formula  space group  case  method  result
(10-11)-oriented BaPd5 surface  P6/mmm  top layer half a layer of Pd, then Pd and BaPd2  r2SCAN meta-GGA  outer atoms move out from slab middle (Pd) -0.10 Å
(010)-oriented La4Ti5Si4O22 surface  C2/m  top layer half a layer of Ti2O12, then La4Ti3Si4O10  r2SCAN+U  outer atoms move out from slab middle (Ti) -0.16 Å
(10-10)-oriented Ba2Zn2Bi2O surface  P6_3/mmc  top layer Ba (out of 4 Ba), then Zn2O (out of Zn2Bi2O), 2 Bi (out of Zn2Bi2O), 3 Ba (out of 4 Ba) and Zn2Bi2O  r2SCAN+rVV10  outer atoms move out from slab middle (Ba) -0.04 Å
Ba3BPS7  Pnma  (102) surface, ending in 2 S over Ba2S2  r2SCAN+rVV10  outer atoms move out from slab middle (S) -0.21 Å
BaNd2PtO5  P4/mbm  (101) surface, ending in Nd over 2 O  r2SCAN meta-GGA  outer atoms move out from slab middle (Nd) -0.25 Å
(0001)-oriented BiRu2O6 surface  P-31m  top layer half a layer of Bi, then 3 O  r2SCAN meta-GGA  outer atoms move out from slab middle (Bi) -0.36 Å
(211)-oriented DyCrB4 surface  Pbam  top layer DyCrB4, then DyCrB4  r2SCAN meta-GGA  outer atoms move out from slab middle (Dy) 0.08 Å; outer atoms move out from slab middle (Cr) -0.07 Å
(100)-oriented ZrCoP surface  Pnma  top layer P, then Co  r2SCAN meta-GGA  outer atoms move out from slab middle (P) -0.16 Å